| Compound | Theory | Reaction enthalpy at 298 K [kJ/mol] |
|---|---|---|
| the gas-phase protolysis SiH2I2 + CH3C(O)OH → SiH2IOC(CH3)(O) + HI | r²SCAN-D4//ωB97X-D3(BJ) | -8.6 |